DFT results

| Crystal | Space group | Case | Method | Remark | Result | expt. |
|---|---|---|---|---|---|---|
| ZrW$_{3}$O$_{8}$ | P-4m2 | - | PBEsol | doubtful | D(E) averaged from about 0.4 eV below to about 0.4 eV above E$_{F}$ 0.408 states/eV per atom | - |
| BaAlGeH | P3m1 | - | PBEsol | - | E$_{f}$ -0.58 eV per atom | - |
| TaTiN | P4/nmm | +0.5% biaxial strain in the (100) plane | PET-OMat-S (machine-learned potential) | - | average volume per atom 12.9 Å³ per atom | - |
| Li$_{2}$FeMn$_{3}$O$_{8}$ | R3m | - | MACE-MPA-0 (machine-learned potential) | - | average volume per atom 10.5 Å³ per atom | - |
| AuSbPBr | P3m1 | at 1 GPa | LDA | - | D(E) averaged from about 0.2 eV below to about 0.2 eV above E$_{F}$ 0.379 states/eV per atom | - |
| ordered Mg$_{0.75}$Zn$_{0.25}$O | C2/m | +1.5% biaxial strain in the (001) plane, other dimensions held | rigid-ion Morse (force field) | - | strain energy E$_{s}$ 5.166 meV per atom; average in-plane stress (tensile positive) 5.638 GPa | - |
| ordered Sn$_{0.125}$Ge$_{0.25}$Si$_{0.625}$ | P3m1 | +1.6% biaxial strain in the (0001) plane | PBEsol | - | average volume per atom 22.7 Å³ per atom | - |
| Ba$_{2}$OsAlO$_{6}$ | Fm-3m | - | PBEsol | not the ground state | elastic tensor component C$_{44}$ 121.9 GPa; maximum local spin moment 1.101 μ_B; Poisson's ratio from the Hill-averaged bulk and shear moduli 0.262; longitudinal acoustic velocity (polycrystalline average) 6.156 km s⁻¹; polycrystalline transverse sound velocity 3.496 km s⁻¹; θ$_{D}$^el 503.2 K | - |
| LaB$_{6}$ | Pm-3m | on the lattice of YB6 | PET-MAD-S 1.6 (machine-learned potential) | - | B$_{0}$ 160 GPa | unstrained LaB6 (Pm-3m): bulk modulus 170 GPa (200 K, from elastic constants) |
| PtSn$_{4}$ | Ccce | - | PBEsol | - | D(E) averaged from about 0.2 eV below to about 0.2 eV above E$_{F}$ 0.315 states/eV per atom | - |
| ordered RbAgSi$_{0.5}$Ge$_{0.5}$O$_{3}$ | C2 | - | r²SCAN | - | theoretical minimum vertical band gap 2.001 eV | - |
| AlB$_{3}$N$_{2}$As$_{2}$ | P3m1 | - | MS2 | - | theoretical band gap E$_{g}$ 0.00 eV | - |